Hf$_6$IrSn$_2$ in P-62m | DFT-r2SCAN | E$_f$ -0.5 eV/atom
KAsH in C2/m | DFT-HSE06 | calculated energy band gap 0.8 eV
NbPd6In in P4/mmm | DFT-r2SCAN | imaginary part of the dielectric constant due to interband transitions at 3 eV 18 | imaginary part of the dielectric constant due to interband transitions at 5 eV 6.9
ScW2Mn9 in C2 | DFT-r2SCAN | Fermi-level DOS including spin-orbit effects 0.72 per eV per atom | E$_{coh}$ (SOC) 3.90 eV/atom
ZnAu$_2$Br$_4$ in I-42m | DFT-HSE06 | calculated energy band gap 1.9 eV
Li$_3$Tb$_2$YS$_6$ in C2/m | DFT-HSE06 (remark: 4f levels left out) | calculated energy band gap 2.8 eV
Rb3Co2F7 in I4/mmm | r2SCAN+U | mean atomic spin moment of cobalt including its induced spin density 3 μB
CaSc$_4$Cu$_5$ in P4/mmm | DFT-r2SCAN | Bader partial charge averaged over Ca sites 1.26 e | Bader partial charge averaged over Sc sites 1.49 e | Bader partial charge averaged over Cu sites -1.44 e
Zr$_6$PdAl in I4/mmm | DFT-r2SCAN | volume 21 Å^3/atom
FePdAs in P2$_1$/m | DFT-r2SCAN | magnetic moment 0.0 μ_B/atom
TiMnGa$_4$ in P4/mmm | DFT-r2SCAN | G 58.0 GPa | Young's modulus (Y) 143 GPa | Poisson ratio 0.24 | ρ 6.10 g/cm³ | bulk modulus of elasticity 89.0 GPa | universal anisotropic index 2.5
Mg3CuAu6 in P21/m | DFT-r2SCAN | calculated band gap with SOC 0.00 eV
CaTi$_2$N$_3$ in Immm | DFT-r2SCAN | imaginary part of the dielectric constant due to interband transitions at 3 eV 6.2 | imaginary part of the dielectric constant due to interband transitions at 5 eV 6.5
SrPbBr$_2$F$_2$ in P4mm | DFT-HSE06 | calculated energy band gap 4.3 eV
Ba2NiAuN in P4/mmm | DFT-r2SCAN | V$_{zz}$(Ba) -24.5 ×10²¹ V/m² | barium electric field gradient (EFG) asymmetry parameter 0.61 | magnitude of e²qQ/h at the Ba site 140 MHz | highest nuclear quadrupole resonance frequency of barium 74.1 MHz | V$_{zz}$(Ni) -1.76 ×10²¹ V/m² | nickel electric field gradient (EFG) asymmetry parameter 0.00
Cu$_2$Au$_7$Al$_2$ in C2/m | DFT-r2SCAN | perceptual lightness L* 84 | redness (a*) 6 | b* 11 | C*$_{ab}$ 13
ordered Ba$_2$NI$_{0.2}$Br$_{0.8}$ in R-3m | r2SCAN+rVV10 | volume 29 Å^3/atom
Ba$_2$Mg$_2$Ga in C2/c | DFT-r2SCAN | elastic stiffness C11 40.6 GPa | elastic stiffness C12 15.1 GPa | elastic stiffness C13 14.0 GPa | elastic stiffness C22 38.1 GPa | elastic stiffness C23 15.1 GPa | elastic stiffness C33 40.7 GPa
CuAu$_4$Zn$_3$ in I4/mmm | DFT-r2SCAN | n(Cu 3d) per atom summed over filled states 9.8 | occupied Cu 3d band centre relative to E$_F$ -2.61 eV | n(Au 5d) per atom summed over filled states 9.8 | occupied Au 5d band centre relative to E$_F$ -5.06 eV | n(Zn 3d) per atom summed over filled states 10 | occupied Zn 3d band centre relative to E$_F$ -7.88 eV
Li$_2$Pb$_3$HfS$_6$ in C2/m | DFT-r2SCAN | calculated lowest direct energy gap with spin–orbit effects 1.49 eV
(NH4)2Fe(SO4)2·6H2O in P21/c | r2SCAN+U+rVV10 | electron DOS mass m$_{de}$ 0.86 m_0 | effective density of states in the conduction band at 300 K 2e+19 per cm³ | energy distance to the next-lowest conduction band with the same spin orientation 0.05 eV | separation between the spin-up and spin-down conduction band minima 0.03 eV | effective hole mass for density of states calculations 23 m_0 | N$_V$ (300 K) 2.8e+21 per cm³
Sc$_6$Mg$_2$CN in Fm-3m | DFT-r2SCAN | reflectance at 450 nm 43 % | reflectance at 550 nm 47 % | reflectance at 633 nm 45 % | reflectance at 650 nm 45 %
Sc$_6$Ni$_{16}$Ga$_7$ in Fm-3m | DFT-r2SCAN | elastic stiffness C11 232 GPa | elastic stiffness C12 103 GPa | elastic stiffness C44 69.1 GPa
ScHf3Mn8 in Cm | DFT-r2SCAN | volume 16 Å^3/atom